DFT results

When a surface Zn atom (bonded to 4 O; 1.3 Å below the adsorbate-free surface's top heavy atom) beside the adsorbed product of the step O-H* + Sn(OMe)4 → O-Sn(OMe)3* + MeOH on hydroxyl-terminated wurtzite ZnO(0001) with bridging OH at a surface density of 5.6 nm⁻² (coverage 0.92 per nm²) is calculated with PBEsol ΔSCF on r²SCAN+rVV10 geometries (remark: its lab check passed, but had no case like this; the slab has an unscreened polarization field; the slab's own field lowers the top's lines by roughly 0.2 eV against the substrate's; its calibration, in a metal, may not carry over; the product may have lower forms), the EB(Zn 2p3/2) (adsorbate-free surface E_vac = 0, calibrated to one experimental line) is 1024.66 eV.